{"formula": "Ta4N3", "sg": "I4/mmm", "case": "F trapped at a vacancy of N, the lowest of the inequivalent N sites, F next to 5 Ta and 4 N", "xc": "PBEsol on rescaled r²SCAN geometries", "remark": "not checked against measurements; includes the vacancy's move to another kind of site", "Eb of interstitial F to the vacancy (no ZPE, Eb > 0 for attraction) [eV]": 0.83, "Eb(F–vacancy) for interstitial F (positive = bound, incl. r²SCAN ZPE) [eV]": 0.82}
{"formula": "NiSi2", "sg": "Fm-3m", "case": "fluorine trapped by the silicon vacancy, F coordinated by 1 Si and 1 Ni", "xc": "r²SCAN+rVV10 on rescaled r²SCAN geometries", "remark": "not checked against measurements", "Eb of interstitial F to the vacancy (no ZPE, Eb > 0 for attraction) [eV]": 1.14, "Eb(F–vacancy) for interstitial F (positive = bound, incl. r²SCAN ZPE) [eV]": 1.11}
{"formula": "Ta4N5", "sg": "I4/m", "case": "fluorine trapped by the tantalum vacancy, F coordinated by 2 Ta and 3 N", "xc": "r²SCAN+rVV10 on rescaled r²SCAN geometries", "remark": "not checked against measurements", "Eb of interstitial F to the vacancy (no ZPE, Eb > 0 for attraction) [eV]": 0.98, "Eb(F–vacancy) for interstitial F (positive = bound, incl. r²SCAN ZPE) [eV]": 0.97}
{"formula": "MoN", "sg": "Pnma", "case": "F trapped at a vacancy of N, F next to 6 Mo and 2 N", "xc": "RPBE on rescaled r²SCAN geometries", "remark": "not checked against measurements", "Eb of interstitial F to the vacancy (no ZPE, Eb > 0 for attraction) [eV]": 3.31, "Eb(F–vacancy) for interstitial F (positive = bound, incl. r²SCAN ZPE) [eV]": 3.34}
{"formula": "IrSi", "sg": "Pnma", "case": "fluorine trapped by the iridium vacancy, F coordinated by 1 Si and 1 Ir", "xc": "DFT-r2SCAN", "remark": "not checked against measurements", "Eb of interstitial F to the vacancy (no ZPE, Eb > 0 for attraction) [eV]": 2.39, "vacancy trapping energy of interstitial fluorine with zero-point correction (positive when trapping is favorable) [eV]": 2.39}
{"formula": "AlTi2N", "sg": "P63/mmc", "case": "fluorine trapped by the nitrogen vacancy, F adjacent to 6 Ti", "xc": "r²SCAN+rVV10 on rescaled r²SCAN geometries", "remark": "not checked against measurements", "Eb of interstitial F to the vacancy (no ZPE, Eb > 0 for attraction) [eV]": 1.15, "Eb(F–vacancy) for interstitial F (positive = bound, incl. r²SCAN ZPE) [eV]": 1.14}